## Al5As2P3 in R3m
PBE+D3(BJ) results
CBM effective mass: 0.33 m_e